DFT (PBEsol) predicts that RuCo4Al5 (Cmmm) has a formation energy from the elements of -0.6 eV atom⁻¹.
DFT (PBEsol) predicts that Cd3HfRh8 (P3m1) has a bulk modulus B0 of 201 GPa.
r2SCAN meta-GGA predicts that SrAu2GeO4 (I222) has a formation energy from the elements of -1.4 eV atom⁻¹.
HSE06+D3 gives ordered Al0.25Ga0.75SCl (Cm) a D_calc of 2.853 g/cc, an average nearest-neighbor distance of 2.174 Å, a lattice constant a of 10.56 Å, a cell length b of 7.322 Å, a c lattice constant of 7.622 Å and a lattice parameter β (conventional cell) of 90.04 °.
rev-vdW-DF2 predicts that Sc4PtAg3 (P4/mmm) has a density of states within about 0.2 eV of the Fermi energy of 0.823 states/eV per atom.
HSE06 hybrid DFT gives ordered CdS0.5Se0.5 (C2/m) a computed band-gap energy of 0.6 eV.
rev-vdW-DF2 predicts that ICl3 (iodine trichloride) (P-1) has a computed Eg^dir of 1.441 eV.
HSE06 hybrid DFT gives ordered Sr2Sn0.75Ge0.25P2 (P1) a computed band-gap energy of 1.1 eV.
DFT (PBEsol) gives CdGd3O (R-3m) (uniaxial strain ∥ [0001]: -3%) a net magnetic moment μ of 0.0 Bohr magnetons per atom.
HSE06 hybrid DFT gives Zr3AlSe (Cmcm) a density of states within about 0.2 eV of the Fermi energy of 0.422 states/eV per atom.
DFT-LDA gives W3Se3S2Te (Cm) a computed band-gap energy of 0.7 eV.
r2SCAN+rVV10 predicts that Sn2Te3 (R-3m) ((0001) in-plane biaxial strain of +3%) (remark: doubtful: it relaxed to a cell whose proportions differ from the given one's by over 8%) has a density of states within about 0.2 eV of the Fermi energy of 0.309 states/eV per atom, an elastic strain energy of 11.72 meV/atom and an average in-plane stress (σxx + σyy)/2 (tensile > 0) of 1.083 GPa.
r2SCAN meta-GGA gives Mn2CuCd (F-43m) a formation energy from the elements of 0.1 eV atom⁻¹.
HSEsol predicts that alpha-TeVO4 (P21/c) (+1% biaxial strain in the (100) plane) has a net magnetic moment μ of 0.2 Bohr magnetons per atom.
MACE-MPA-0 (machine-learned potential) gives CoPt2Pd (P4/mmm) an elastic stiffness coefficient c44 of 104.7 GPa, a ν (Hill average) of 0.336, a longitudinal sound speed in the polycrystalline material of 4.615 km/s, a shear sound speed (polycrystalline) of 2.295 km/s and a θD^el of 314.1 K.
DFT (PBEsol) gives Fe6Al2GaB6 (C2/m) a net magnetic moment μ of 0.5 Bohr magnetons per atom.
r2SCAN+D3(BJ)-ATM predicts that TiTa2NbS8 (P2/m) has a formation energy from the elements of -1.4 eV atom⁻¹.
HSE06+D3(BJ) predicts that C2H2BClF3N (P-1) (at a pressure of 0.5 GPa) has a computed band-gap energy of 6.4 eV.
sX-LDA gives Ca2VO4 (Pbam) (spins alternating (010) planes) a computed band-gap energy of 3.8 eV.
optB88-vdW gives ordered AlP0.125As0.375Sb0.5 (C2) a computed band-gap energy of 1.3 eV.
HSE06 hybrid DFT predicts that Ni2CuIn2 (P-3m1) has a computed band-gap energy of 0.0 eV.
MACE-MPA-0 (machine-learned potential) gives UNi2P2 (P4/nmm) a lowest zone-centre optic mode frequency (negative when imaginary) of 56.07 cm^-1.
MACE-MPA-0 (machine-learned potential) predicts that Nb2MoPt (P4/mmm) has a lowest zone-centre optic mode frequency (negative when imaginary) of 68.64 cm^-1.
DFT (PBEsol) predicts that Hf2MoSi2 (C2/m) has a volume of 17 A^3/atom.
MS-B86bl gives WSeBr2I2 (P1) (remark: doubtful) a CBM effective mass of 1.73 mₑ.
r2SCAN meta-GGA predicts that YWO4 (I41/a) has a volume of 12 A^3/atom.
HISS gives HfPd2Se6 (C2/m) a computed Eg^dir of 1.178 eV.
r2SCAN meta-GGA gives Nb5Si3 (pentaniobium trisilicide) (I4/mcm) ((110) in-plane biaxial strain of -2.4%) a strain perpendicular to the (110) plane of 1.624 %.
HSE06 hybrid DFT predicts that ZrMoNi2Si4 (P4mm) has a computed band-gap energy of 0.0 eV.
DFT (PBEsol) gives Ti3Pt2NiSi3 (Cm) a formation energy from the elements of -0.9 eV atom⁻¹.
HSE06 hybrid DFT gives α-Ga4GeO8 (C2/m) (+3% uniaxial strain along [010]) a computed band-gap energy of 4.0 eV.
PET-OMat-S+D3(BJ) (machine-learned potential) gives Ga5N2P2As (C2221) a volume of 17 A^3/atom.